First-principles data

AM05 run on tetragonal CaAu2GaAl in I-4m2, #119, (100) slab, 4.1 Å thick layer finished: electron work function = 3.41 eV
DFT-PBEsol run on MgZrSn, (001) film, about 8 Å thick (on the ordered crystal's own axes) finished: electron work function = 4.26 eV
DFT-PBEsol run on orthorhombic V3W2Mo3 in Immm, #71, (010) slab, 8.7 Å thick layer finished: electron work function = 4.74 eV
DFT-PBEsol run on V4Mo in R-3m, (0001) surface, 4.3 Å film finished: electron work function = 3.71 eV